Calculated properties

* thermal atomic layer deposition of rhodium from [Rh(C2H4)2(acac)] and H2 on the Rh(100) surface, doses: 10 Pa for 2 s then 100 Pa for 10 s, with 5 s purges, acac: acetylacetonate: a mean-field microkinetic model on r2SCAN+rVV10//rev-vdW-DF2 (worse than guessing on published processes) (remark: this model missed its lab check; the model has no sink for the precursor's carbon, so any that stays limits growth; self-limited growth) net Rh GPC at 200 °C 0.19 atoms/nm², net Rh GPC at 300 °C 0.49 atoms/nm², net Rh GPC at 400 °C 0.38 atoms/nm²